Computed values

an O vacancy with added H near the interface of monoclinic HfO2(001) on amorphous SiO2, 0.8 Å into the monoclinic HfO2 from interface 2 by HISS (remark: one site in one model; includes a wider rearrangement of the stack; the same calculation in HSE06 missed its lab check) -> transition level above valence band of monoclinic HfO2 (0/-1) 5.72 eV